Calculated properties

MACE-MPA-0 (machine-learned potential) run on Cd2Zn2Hg2S3Se3 [P1], P1 order with 75% unlike pairs finished: volume = 26 A^3/atom